Compound; Space group; Case; Theory; Remark; Top optical phonon [cm-1]
trigonal WSiC₂; P3m1, #156; (0001) in-plane biaxial strain of +0.75%; PET-OMat-S (machine-learned potential); without LO-TO splitting; 757
CoCl2; -; sheet, +1.2% biaxial strain in its plane; DFT (PBE); without LO-TO splitting; 236
NaTl-type AlLi; -; (111) in-plane biaxial strain of +2%; MACE-MPA-0 (machine-learned potential); without LO-TO splitting; 360
cubic ordered KTa₀.₅Nb₀.₅O₃; Fm-3m, #225; -; r2SCAN meta-GGA; without LO-TO splitting; 911
tetragonal ordered Cd₀.₂₅Mg₀.₂₅Zn₀.₅Se; P-42m, #111; +2.4% (110) biaxial strain, out-of-plane dimension fixed; DFT (PBE); without LO-TO splitting; 261
trigonal AlIn₂As₂Sb; P3m1, #156; under an applied pressure of 3 GPa; DFT (PBEsol); without LO-TO splitting; 320
CuPt-ordered InGaSb2; R3m; -; DFT (PBE); without LO-TO splitting; 197
orthorhombic HgCd₂F₆; Immm, #71; -; DFT-LDA; without LO-TO splitting; 391
half-Heusler BiPtY; -; ε_[111] = +1%, uniaxial; DFT (PBE); without LO-TO splitting; 153
hexagonal AlTi₃; P6₃/mmc, #194; -; DFT (PBEsol); without LO-TO splitting; 322
monoclinic ZrCe₃O₈; C2/m, #12; under an applied pressure of 5 GPa; SevenNet-l3i5 (machine-learned potential); without LO-TO splitting; 582
rhombohedral ordered Sn₀.₇₅Si₀.₂₅O₂; R-3, #148; (0001) in-plane biaxial strain of +2.4%; DFT (PBEsol); without LO-TO splitting; 685
hexagonal MoSeTe; P-6m2, #187; (0001) in-plane biaxial strain of -4.5%; PET-OMat-S+D3(BJ) (machine-learned potential); without LO-TO splitting; 350
trigonal ordered Cd₀.₅Zn₀.₅Te; P3m1, #156; -; DFT (PBEsol); without LO-TO splitting; 186
hexagonal AlBaSi; P-6m2, #187; (0001) in-plane biaxial strain of -1%; AM05; without LO-TO splitting; 439
Ni2Au2CdGe; P-6m2; -; PET-OMat-S (machine-learned potential); without LO-TO splitting; 226
trigonal SnIn₂Pd₃Au₃; P3m1, #156; -; SevenNet-0 (machine-learned potential); without LO-TO splitting; 157
rhombohedral TiCaO₃; R3m, #160; -; DFT (PBE); without LO-TO splitting; 614
TlSe-type InTlTe₂; -; -; optB88-vdW; without LO-TO splitting; 174
tetragonal ordered Zn₂Sn₀.₅Si₀.₅O₄; I-4, #82; -; PET-OMat-S (machine-learned potential); without LO-TO splitting; 823
rhombohedral TaHfC₂; R3m, #160; -; PET-OMAD-S (machine-learned potential); without LO-TO splitting; 720
fluorite-type CoSi₂; -; under an applied pressure of 12 GPa; DFT (PBE); without LO-TO splitting; 371
tetragonal RuTiSr₂O₆; I4/m, #87; -; MACE-MPA-0 (machine-learned potential); without LO-TO splitting; 697
rhombohedral ZrBi₂PbO₆; R3, #146; -; MACE-MPA-0+D3(BJ) (machine-learned potential); without LO-TO splitting; 558